According to B3LYP-D4/C-PCM with 12 explicit outer waters, [ScF4(H2O)2]⁻ dissolved in water (octahedral coordination, spin singlet) has an average scandium–fluorine bond length of 2.003 Å, a Sc–water bond distance (avg.) of 2.214 Å, a number of H-bonds donated by the solute to the outer waters of 4 and a number of H-bonds accepted from outer-shell waters of 6.